First-principles data

r2SCAN predicts that a neutral V vacancy (site 2 of 2) in VSb2Se4 in C2/m (28-atom cell, from the pure elements) (remark: doubtful: it includes the strain energy of another functional's geometry) has a formation energy of 1.87 eV.
HSE06 predicts that a neutral Te-on-S antisite in Cd4SSe2Te in Amm2 (32-atom cell, from the pure elements) has a formation energy of 0.28 eV.
LDA gives a neutral missing Si atom (site 9 of 15) in SnSi15 in P3m1 (64-site supercell, μ_Si at the Si-rich limit) (remark: doubtful: it includes the strain energy of another functional's geometry) a formation energy of 3.20 eV.
r2SCAN predicts that a neutral Cu-on-Mn antisite in Mn2Rh9Cu in P4/mmm (48-atom cell, from the pure elements) has a formation energy of 1.20 eV.